OH-covered a-SiO2 with 4.1 OH nm⁻², reaction O-H* + (O)2Sn(NMe2)2* → (O)3Sn(NMe2)* + HNMe2 (later ligand exchange; following O-H* + Sn(NMe2)4 → O-Sn(NMe2)3* + HNMe2 and then O-H* + O-Sn(NMe2)3* → (O)2Sn(NMe2)2* + HNMe2; the grafted Sn is bonded to two O of the surface), in-plane supercell area 1.45 nm²
functional: rev-vdW-DF2//r²SCAN+rVV10
remark: r2SCAN+rVV10 missed its lab check on barriers; may be largely strain; one patch of a glass that a learned potential made
activation energy Ea: 0.28 eV
reverse activation energy from the adsorbed products: 0.99 eV
overall reaction barrier, maximum energy rise from any state to a subsequent state, including product desorption: 1.32 eV